Computed values

Formula, System, Method, Shortest bond from adsorbate Mo to surface Zn [Å], Shortest bond from adsorbate Cl to surface Zn [Å], Mo-Cl bond length within the adsorbate [Å]
MoCl4 on Zn-precovered Mo(110) (14.3 Zn/nm²), 1.12 nm² surface supercell, rev-vdW-DF2, 2.54, 2.44, 2.44